DFT results

Within SOGGA, the (110) facet of Al2 Co1 Ni2 Pt1 [P4mm, no. 99] (slab thickness = 6.0 Å) is found to have a total magnetic moment per atom of 0.24 μ_B/atom.